Calculated properties

transition-state theory on RPBE with PBEsol's prefactor predicts that a lone Ru adatom on an Pb-doped Ru(0001) surface (1/4 of top-layer sites substituted) (remark: not checked against measurements; the adatom is metastable, as it's lower once it enters or rearranges the surface; the added element's arrangement is assumed; the prefactor is assumed, and may be tenfold off) has a rate per path of exchange with a surface atom (25 °C) of 6.9e-10 s⁻¹, a rate per path of exchange with a surface atom (100 °C) of 1.6e-05 s⁻¹, a rate per path of exchange with a surface atom (250 °C) of 1.6 s⁻¹ and a rate per path of exchange with a surface atom (400 °C) of 940 s⁻¹.

HSE06 ΔSCF on r2SCAN+rVV10 geometries gives a Si atom (bonded to N and 3 C; one of 2 alike) of intact adsorbed SiMe3(NHSiMe3) on pristine (-111) facet of m-ZrO2 (θ = 0.75 nm⁻²) (remark: not checked against measurements; at best metastable, as a reacted form is lower) a core-level Si 2p3/2 binding-energy shift (relative to Si bonded to N and 3 C in gaseous SiMe3(NHSiMe3)) of 0.14 eV.